First-principles data

crystal & space group & case & functional & remark & result \\
\hline
Fe$_{2}$Co$_{3}$Pt & No. 123 & neutral missing platinum atom, 24-atom cell, from the pure elements & PET-OMat-S (machine-learned potential) & - & ΔE$_{f}$ 1.63 eV \\
Pt$_{3}$Ni$_{7}$ & No. 25 & (110) slab, 6.3 Å film & r2SCAN meta-GGA & - & DOS near E$_{F}$ (about ±0.2 eV) 0.906 states/eV per atom; spin polarisation in the vicinity of the Fermi level -69.96 %; max. atomic spin moment m$_{s}$ 1.101 μB \\
Ge$_{4}$Si & No. 141 & neutral missing germanium atom (next to 4 Ge), 50-atom cell, Si-rich & HSE06 hybrid DFT & doubtful: it includes the strain energy of another functional's geometry & ΔE$_{f}$ 3.43 eV \\
Ga$_{4}$N$_{2}$PAs & No. 8 & - & GGA-PBEsol & - & average volume per atom 16.0 Å³/atom \\